When a substitutional Mg impurity at the Ga site (site 1 of 4) in Ga2AlAsSb2 (Pm) (1-in-8 replacement) is calculated with r²SCAN, the cell parameter a is 7.357 angstrom, the cell length b is 4.220 angstrom, the c lattice constant is 10.50 angstrom, the mean distance between the dopant and its 4 nearest neighbours is 2.713 angstrom and the relative change in volume per atom is 1.060 %.